| Crystal | Symmetry | System | Functional | Largest screened d-shell local moment in the paramagnetic phase [Bohr magnetons] | Instantaneous d-shell moment (maximum over sites) [Bohr magnetons] | Mass enhancement factor |
|---|---|---|---|---|---|---|
| FeV₅ | P4/mmm | at the lattice parameters of Ta₅Fe | PBEsol+DMFT | 1.139 | 2.205 | 1.943 |